{"formula": "CH3CHCHC(CH3)O adsorbed on Al-terminated Ni2Al3(10-11)", "xc": "optB88-vdW//rev-vdW-DF2", "remark": "the same calculation in rev-vdW-DF2 missed its lab check on binding energies", "Gibbs adsorption energy within the harmonic approximation at 200 °C and 10 Pa [eV]": -1.81, "Gibbs adsorption energy within the harmonic approximation at 300 °C and 10 Pa [eV]": -1.51, "Gibbs adsorption energy within the harmonic approximation at 400 °C and 10 Pa [eV]": -1.21}
{"formula": "adsorbed cyclo[C(CH₂CH₃)CH₂CH₂CH₂CH] on the Al-terminated NiAl(100) surface", "xc": "r2SCAN+rVV10//rev-vdW-DF2", "remark": "the same calculation in rev-vdW-DF2 missed its lab check on binding energies", "Gibbs adsorption energy within the harmonic approximation at 200 °C and 10 Pa [eV]": -0.45, "Gibbs adsorption energy within the harmonic approximation at 300 °C and 10 Pa [eV]": -0.16, "Gibbs adsorption energy within the harmonic approximation at 400 °C and 10 Pa [eV]": 0.12}